Computed values

CuMn5Sb3 (P4/nmm, no. 129) by r2SCAN meta-GGA (remark: the magnetic order is undecided) -> net magnetization 0.00 μB per atom
CaNb2O4 (Cmcm, no. 63) by r2SCAN meta-GGA (remark: the magnetic order is undecided) -> net magnetization 0.04 μB per atom
As4Cu6Mg2Na4S13 (I-42m, no. 121) by HSE06 hybrid DFT -> net magnetization 0.00 μB per atom
Na7O(O2)(PO4) (P213) by r2SCAN meta-GGA -> net magnetization 0.00 μB per atom
AuP31Si8Sn8Zn16 (P1, no. 1) by r2SCAN meta-GGA -> net magnetization 0.00 μB per atom
pyrochlore La2O7Ti2 (Fd-3m, no. 227) by r2SCAN meta-GGA -> net magnetization 0.00 μB per atom
AsNaPtSSe (P21, no. 4) by rev-vdW-DF2 -> net magnetization 0.00 μB per atom
CuNi4O5 (I4/m, no. 87) by r2SCAN+U -> net magnetization 0.00 μB per atom
Ga8O28RuTi7 (P1, no. 1) by HSE06 hybrid DFT -> net magnetization 0.00 μB per atom
Cr2GeO6 (Cmmm, no. 65) by r2SCAN meta-GGA (remark: the magnetic order is undecided) -> net magnetization 0.44 μB per atom
Ir4Na3Si4 (I4/mmm, no. 139) by r2SCAN meta-GGA -> net magnetization 0.00 μB per atom
BeF2H2O6SSr2 (C2, no. 5) by HSEsol -> net magnetization 0.00 μB per atom